Within DFT-PBEsol, asymmetric CSL boundary of fcc Cu with an C interstitial, Σ75, 52.2°, (3 -4 0)/(2 -11 10) (number 64 of 70 candidate sites, most stable first, ranked by a machine-learned force field, solute areal density 1.04 nm⁻²) (remark: not checked against measurements; may depend on the cell's size) is found to have a segregation energy from its most stable site in bulk Cu (negative if bound) of -0.28 eV.